1. ZnScO (space group P3): r2SCAN meta-GGA volume 13.9 Å³ per atom
2. Zn2MoO5 (space group P-1): r2SCAN meta-GGA volume 12.5 Å³ per atom
3. Ga2Ge3N4 (space group R-3m): r2SCAN meta-GGA volume 13.5 Å³ per atom
4. BaHfTe2 (space group P63/mmc): r2SCAN meta-GGA volume 31.6 Å³ per atom